Calculated properties

1. Mg4HgSSe4 (R3m, rhombohedral): DFT (r2SCAN) formation energy from the elements -1.25 eV atom⁻¹
2. InAg (P63/mmc, hexagonal): rev-vdW-DF2 formation energy from the elements 0.04 eV atom⁻¹